Simulation summary

HSE06 run on chalcopyrite-type zinc germanium phosphide finished: magnetization M = 0.00 μ_B/atom